Computed values

Calculations on EuAg₃Hg₂ (Cmmm) with DFT (PBEsol) yield a density of 11.09 g/cm³, a mean distance to the nearest neighbour of 2.885 Å, a lattice constant a of 5.835 Å, a lattice constant b of 9.678 Å, a lattice constant c of 4.650 Å and a mean distance from the Hg site to its 8 nearest neighbours of 2.877 Å.